Calculated properties

When an In atom (with a share of the trapped electrons; neighbours O at 2.15, 2.21, 2.27 and 2.28 Å; nearest metal In at 2.80 Å; 1.74 Å from the defect) at an O vacancy (charge 0; the missing O was bonded to 3 In; nearest metals In at 1.7 Å, In at 2.0 Å, In at 2.6 Å, Zn at 3.3 Å and In at 3.6 Å) in amorphous In-Ga-Zn oxide (In:Ga:Zn = 3:1:1) is calculated with r2SCAN (remark: a learned potential made the glass), the number of s electrons gained within the atom's sphere on introducing the defect is 0.10.
When the band of the antisymmetric N-C stretch of CH3 bonded to N (mixed with the skeletal bend at Al bonded to N and three O; one mode per cell) at the reacting site after the step SiMe3(NMe2) → SiMe3* + NMe2* on pristine α-Al₂O₃(0001) (cell area 1.4 nm²) is calculated with r2SCAN+rVV10 (remark: not checked against measurements; the product may have lower forms), the infrared intensity I⊥ (per cell, field perpendicular to the surface plane) is 0.0 km/mol.
We ran G0W0@r2SCAN + r2SCAN relaxation energies on titanium at the gallium position in CuAu-ordered Ga₀.₅Al₀.₅As (P4̄m2, tetragonal) (alloy with ordered site occupancies) (remark: less sure for a partly filled d or f shell; not converged with the cell's size; not checked against measurements) and found that its charge-state transition level (0/1+) referenced to the VBM is 0.95 eV.
We ran LC-ωPBE-D3(BJ)/SMD//B3LYP-D4 on Si–O bond cleavage in Si(OH)₂F-OSiH₃ (a cluster model of SiO₂) by HF₂⁻ in aqueous solution (3 additional explicit H₂O, etchant at 1 mol L⁻¹, associative reaction path) (remark: this method missed its lab check) and found that its Gibbs free energy barrier at 25 °C (largest rise from the reactants or any preceding minimum) is 46.3 kJ mol⁻¹ and its log10 of the Eyring rate constant per bond (s⁻¹) at 25 °C and 1 M etchant is 4.7.
We ran rev-vdW-DF2//r2SCAN+rVV10 on NH2 adsorbed on α-quartz SiO2(0001) with 9.7 geminal silanols per nm² (coverage 0.70 per nm², intact) (remark: the same calculation in r2SCAN+rVV10 missed its lab check) and found that its adsorption energy, negative when adsorption is favourable is -0.43 eV.
When titanium(II) sulfide (TiS) (P6̄m2, hexagonal) (relaxed using the r2SCAN functional) is calculated with HSE06 + Boltzmann transport with a constant mean free path (remark: the same calculation in r2SCAN missed its lab check; a component's sign depends on the scattering that is assumed), the 295 K ordinary Hall coeff. (low field, B along a, − for electrons, + for holes) is 53.8 ×10⁻¹⁰ m³/C, the normal Hall coefficient at 295 K in a weak magnetic field parallel to c (negative for n-type conduction) is 12.2 ×10⁻¹⁰ m³/C and the low-field ordinary Hall constant at 295 K, averaged over field directions (positive if hole-like) is 40.0 ×10⁻¹⁰ m³/C.
When H2 adsorbed on amorphous WO3 with 4.1 OH per nm² (a model of tungsten's native oxide), carrying the product of Mo(CO)6 → Mo(CO)5* + CO (1.46 nm² supercell) is calculated with HSE06-D3(BJ)//r2SCAN+rVV10 (remark: not checked against measurements; one patch of a glass that a learned potential made; the precursor's own reaction is doubtful), the adsorption energy for molecular (undissociated) adsorption, negative if favourable is -0.14 eV.
We ran rev-vdW-DF2//r2SCAN+rVV10 on the reaction Hf(NMe2)4 → C8H23HfN4* + H* (by C-H scission; Hf(NMe2)4 = tetrakis(dimethylamido)hafnium) at a full inhibitor layer of butanoic acid (bound by nPrCOOH → C4H7O* + O* + ½ H2; 4.0 per nm²) on bare W(110) (1.48 nm² cell) (remark: not checked against measurements; an unconfirmed saddle) and found that its transition-state energy referenced to the reactants at infinite separation is 0.10 eV, its ΔE‡ (from the adsorbed state) is 0.87 eV and its TS energy on the inhibited surface relative to that on the uninhibited surface, each at its best site is 3.13 eV.
We ran rev-vdW-DF2 on Al(CH₃)ClI surface species on an Al₃Ta(110) slab with aluminum termination (remark: this method missed its lab check on binding energies) and found that its harmonic free energy of adsorption at 10 Pa and 200 °C is -0.73 eV, its harmonic free energy of adsorption at 10 Pa and 300 °C is -0.45 eV and its harmonic free energy of adsorption at 10 Pa and 400 °C is -0.18 eV.
We ran HSE06 (partly with r2SCAN force constants) + T-matrix and Boltzmann transport on Ga on Si's site in 4H-SiC (P63mc) (4H polytype, hexagonal (h) Si site, charge -1, no free-carrier scattering, averaged over directions) (remark: the same calculation in r2SCAN missed its lab check on dopants that give free carriers; the defect's scattering is probably a little low; from a small supercell, whose images affect the defect strongly) and found that its kL (300 K, defect conc. 1e17 cm⁻³) is 470 W/mK, its phononic thermal conductivity at 300 K with 1 × 10¹⁸ defects per cubic centimeter is 456 W/mK, its lattice thermal conductivity κl (300 K, 1e19 defects/cm³) is 381 W/mK, its lattice thermal conductivity (LTC) with 1 × 10^20 defects/cm^3 at T = 300 K is 226 W/mK and its phonon thermal conductivity at 300 K and a defect density of 1 × 10²¹ cm⁻³ is 100 W/mK.
When sodium at the yttrium position in trigonal yttrium oxyfluoride is calculated with HSE06 (remark: the host's gap may be too narrow), the charge-state transition level (2−/0) referenced to the VBM is 1.86 eV and the charge-state transition level (2−/0) under the CBM is 4.77 eV.
When sodium at the hafnium position in monoclinic hafnia (P2₁/c, monoclinic) (charge state -3, free-carrier scattering neglected, defect concentration 1 × 10²⁰ cm⁻³) is calculated with HSE06 (partly with r2SCAN force constants) + T-matrix and Boltzmann transport (remark: the same calculation in r2SCAN missed its lab check on dopants that give free carriers; the host's anharmonic force constants fit less well than usual), the average phonon-defect relaxation rate 1/τ at 1.5 THz, mass mismatch only is 0.74 ns⁻¹, the average phonon-defect relaxation rate 1/τ at 2 THz, mass mismatch only is 2.2 ns⁻¹, the average phonon-defect relaxation rate 1/τ at 3 THz, mass mismatch only is 13 ns⁻¹, the average phonon-defect relaxation rate 1/τ at 4 THz, mass mismatch only is 37 ns⁻¹, the average phonon-defect relaxation rate 1/τ at 6 THz, mass mismatch only is 51 ns⁻¹ and the average phonon-defect relaxation rate 1/τ at 8 THz, mass mismatch only is 19 ns⁻¹.
We ran rev-vdW-DF2 on a nearest-neighbor Cl_S–Cl_S pair on opposite sides of a free-standing 2H-MoS₂ monolayer (remark: not checked against measurements) and found that its E_form (neutral) relative to the isolated Cl₂ molecule and α-S is 2.07 eV.
We ran r2SCAN-D4/SMD//B3LYP-D4 with 12 explicit outer waters on the formation of [Hf(HO₂)(O₂)(OH)₃(H₂O)]²⁻ from [Hf(O₂)(OH)₄(H₂O)]²⁻ and H₂O₂ in aqueous solution with release of H₂O (ligand, in any protonation state: peroxide) (remark: not checked against measurements, and ωB97M-V/SMD's mean absolute error on binding constants is 1.8 log units) and found that its log K at 25 °C is 1.9.
When N on O's site next to a vacancy of O in InGaZnO4 (P2/m) (with its cations ordered, on the O site with 2 Ga + 2 Zn neighbours at a mean 2.03 Å and the O site with 3 In + 1 Zn neighbours at a mean 2.12 Å, net spin 0 μB at charge +3 and 1 μB at charge +2) is calculated with HSE06 (remark: one charge is never the lowest (negative U); a lower electronic state was found; the pair isn't bound at some charges; an unsure charge correction; from an extrapolated curve; such values missed their lab check), the relaxation energy in charge state +2, from the equilibrium geometry of charge state +3 is 5.31 eV.
We ran RPBE//r2SCAN+rVV10 on the reaction Br(g) → Br(surface) on Br-covered Al(111) at a coverage of 3.6 Br atoms/nm², starting from the clean surface (0.83 nm² surface cell) (remark: r2SCAN+rVV10 missed its lab check) and found that its avg. reaction energy, zero to current coverage is -2.53 eV.